Calculated properties

Within LAK on r2SCAN geometries, an In atom (bonded to 5 O at 2.07 to 2.39 Å) in amorphous indium-zinc oxide (2:1 In:Zn) (defect-free, quenched sample 5) (remark: such values missed their lab check, which had only other elements; a learned potential made the glass) is found to have a quadrupole coupling C_Q of ¹¹⁵In of 142 MHz.
An In atom (with a share of the trapped electrons; neighbours O at 2.18, 2.18, 2.19 and 2.37 Å; nearest metal Ga at 2.68 Å; 1.85 Å from the defect) at an O vacancy holding one H (charge -1; as H on metal; the missing O was bonded to 1 In, 2 Ga and 1 Zn; nearest metals Ga at 1.8 Å, In at 1.9 Å, Ga at 2.3 Å, Zn at 2.3 Å and Ga at 3.5 Å) in amorphous In-Ga-Zn oxide (In:Ga:Zn = 3:2:1) was studied in r2SCAN (remark: such values missed their lab check, which had only other elements; a learned potential made the glass; metals trap two of the electrons, and in HSE06 such forms are almost never as stable as charge +1), where its quadrupole coupling C_Q of ¹¹⁵In equals -235 MHz and its field-gradient asymmetry η equals 0.34.
Within r2SCAN, an In atom (bonded to 6 O; 2.76 Å from the defect) at interstitial H (charge -1; as a hydroxyl; nearest metals In at 2.1 Å, In at 2.4 Å, In at 2.4 Å, In at 2.7 Å and In at 2.8 Å) in amorphous indium-gallium oxide (2:1 In:Ga) (remark: such values missed their lab check, which had only other elements; a learned potential made the glass; the structure isn't a minimum in HSE06; it may ionize in a larger cell; metals trap two of the electrons, and in HSE06 such forms are almost never as stable as charge +1) is found to have a quadrupole coupling C_Q of ¹¹⁵In of 132 MHz and a field-gradient asymmetry η of 0.58.
Within LAK on r2SCAN geometries, an In atom (bonded to 6 O at 2.12 to 2.32 Å) in amorphous indium-gallium oxide (1:1 In:Ga) (defect-free, quenched sample 8) (remark: such values missed their lab check, which had only other elements; a learned potential made the glass) is found to have a quadrupole coupling C_Q of ¹¹⁵In of 186 MHz.
An In atom (bonded to 5 O; 2.87 Å from the defect) at an O vacancy holding two H (charge 0; as two H on metals; the missing O was bonded to 3 In; nearest metals In at 2.0 Å, In at 2.3 Å, In at 2.5 Å, Zn at 2.9 Å and In at 3.4 Å) in amorphous indium-zinc oxide (5:1 In:Zn) was studied in LAK on r2SCAN geometries (remark: such values missed their lab check, which had only other elements; a learned potential made the glass), where its quadrupole coupling C_Q of ¹¹⁵In equals 147 MHz.
Within LAK on r2SCAN geometries, an In atom (bonded to 5 O; to 6 O without the defect; 2.16 Å from the defect) at an O vacancy (charge 0; the missing O was bonded to 4 In; nearest metals In at 1.5 Å, In at 2.2 Å, In at 2.2 Å, In at 2.5 Å and In at 3.7 Å) in amorphous indium-gallium oxide (3:1 In:Ga) (remark: such values missed their lab check, which had only other elements; a learned potential made the glass; the sign means little, as η is near 1) is found to have a quadrupole coupling C_Q of ¹¹⁵In of -72 MHz.
Within HSE06 on r2SCAN geometries, an In atom (bonded to 5 O; 3.56 Å from the defect) at interstitial H (charge -1; as H on metal; nearest metals In at 1.8 Å, In at 2.1 Å, Ga at 2.7 Å, Ga at 2.8 Å and In at 3.2 Å) in amorphous In-Ga-Zn oxide (In:Ga:Zn = 2:3:1) (remark: such values missed their lab check, which had only other elements; a learned potential made the glass; the structure isn't a minimum in HSE06; usually not the lowest form at this charge; includes a lasting rearrangement of the glass) is found to have a quadrupole coupling C_Q of ¹¹⁵In of 218 MHz.
Within LAK on r2SCAN geometries, an In atom (bonded to 6 O; 3.77 Å from the defect) at interstitial H (charge +1; as a hydroxyl; nearest metals In at 2.5 Å, In at 2.6 Å, In at 2.7 Å, In at 2.8 Å and In at 3.0 Å) in amorphous In₂O₃ (remark: such values missed their lab check, which had only other elements; a learned potential made the glass) is found to have a quadrupole coupling C_Q of ¹¹⁵In of 137 MHz.
An In atom (bonded to 4 O at 2.05 to 2.11 Å) in amorphous indium gallium zinc oxide with an atomic ratio of In:Ga:Zn = 4:1:1 (defect-free, quenched sample 7) was studied in r2SCAN with semicore states (remark: such values missed their lab check, which had only other elements; a learned potential made the glass), where its quadrupole coupling C_Q of ¹¹⁵In equals -242 MHz.
Within HSE06 on r2SCAN geometries, an In atom (bonded to 4 O and 1 H; to 5 O without the defect; 2.09 Å from the defect) at an O vacancy holding one H (charge +1; as H on metal; the missing O was bonded to 3 In and 1 Zn; nearest metals In at 2.1 Å, In at 2.2 Å, Zn at 2.2 Å, In at 2.4 Å and Ga at 2.9 Å) in amorphous indium gallium zinc oxide with an atomic ratio of In:Ga:Zn = 3:1:1 (remark: such values missed their lab check, which had only other elements; a learned potential made the glass) is found to have a quadrupole coupling C_Q of ¹¹⁵In of -140 MHz.
An In atom (bonded to 5 O; to 6 O without the defect; 2.30 Å from the defect) at an O vacancy (charge +2; the missing O was bonded to 4 In; nearest metals In at 2.3 Å, In at 2.4 Å, In at 2.4 Å, Zn at 2.8 Å and In at 3.3 Å) in amorphous indium gallium zinc oxide with an atomic ratio of In:Ga:Zn = 1:1:2 was studied in HSE06 on r2SCAN geometries (remark: such values missed their lab check, which had only other elements; a learned potential made the glass; includes a lasting rearrangement of the glass), where its quadrupole coupling C_Q of ¹¹⁵In equals -186 MHz.
Within r2SCAN with semicore states, an In atom (bonded to 6 O at 2.07 to 2.48 Å) in amorphous indium gallium zinc oxide with an atomic ratio of In:Ga:Zn = 1:4:1 (defect-free, quenched sample 4) (remark: such values missed their lab check, which had only other elements; a learned potential made the glass) is found to have a quadrupole coupling C_Q of ¹¹⁵In of 191 MHz.
An In atom (with a share of the trapped electrons; neighbours O at 2.05, 2.18 and 2.18 Å; nearest metal In at 2.89 Å; 1.56 Å from the defect) at an O vacancy (charge 0; the missing O was bonded to 2 In and 2 Zn; nearest metals In at 1.6 Å, In at 1.9 Å, Zn at 2.3 Å, Zn at 2.7 Å and Zn at 2.9 Å) in amorphous indium gallium zinc oxide with an atomic ratio of In:Ga:Zn = 5:1:6 was studied in HSE06 on r2SCAN geometries (remark: such values missed their lab check, which had only other elements; a learned potential made the glass), where its quadrupole coupling C_Q of ¹¹⁵In equals -403 MHz and its field-gradient asymmetry η equals 0.63.